DFT results

Q: What does r²SCAN+rVV10 give for C4H11GaN2S2 (P21/c)?
A: The elastic constant (C44) is 9.6 GPa, the elastic constant (C55) is 7.3 GPa, the elastic constant (C66) is 6.8 GPa, the elastic constant (C15) is 0.6 GPa, the elastic constant (C25) is -0.9 GPa and the elastic constant (C35) is 0.0 GPa.